r2SCAN+rVV10 gives AsBiIn2 [P-4m2, #115] a volume per atom of 32.7 Å³/atom.